| compound | symmetry | theory | remark | result |
|---|---|---|---|---|
| NaHgBiF6 | P3 | AM05 | doubtful: it includes the strain energy of another functional's geometry | E_f -2.1 eV/atom |
| silver copper gallium oxide (AgCuGa2O4) | #187 | PBEsol+U | - | C33 453.6 GPa; C44 18.60 GPa; Poisson's ratio (Voigt–Reuss–Hill average) 0.352 |